wurtzite OZn [P63mc] | GGA-PBE | theoretical minimum direct energy gap 0.718 eV [expt.: band gap = 3.35 eV (wurtzite, 300 K, direct)]
wurtzite CdSe [P63mc] | GGA-PBEsol | theoretical minimum direct energy gap 0.541 eV [expt.: band gap = 1.74 eV (α, 298 K)]
monoclinic ordered MoS1.5Se0.5 [P21/m], -1.2% equibiaxial strain in (001) | PET-OMat-S+D3(BJ) (machine-learned potential) | strain-induced change in total energy 3.968 meV per atom | average in-plane stress (tensile positive) -2.998 GPa
trigonal HgMnS2 [P3m1] | DFT-LDA (remark: not the ground state) | elastic modulus C44 11.70 GPa | max. atomic spin moment m_s 4.649 Bohr magnetons
trigonal ordered Ga0.5Al0.5P [P3m1] | GGA-PBE (remark: without LO-TO splitting) | ω_max(Γ) 425 cm^-1
TiVSi2 [Pmmm] | r²SCAN | bulk elastic modulus 156 GPa
tetragonal Al2Cu [I4/mmm], at the lattice parameters of RuAl2 | GGA-PBE | mean density of states in a window of roughly ±0.2 eV centred on E_F 0.416 states/eV per atom | average v_F 10.02 10⁵ m/s
rhombohedral C5Ta2Ti2V [R-3m] | SCAN | theoretical VBM–CBM gap 0.00 eV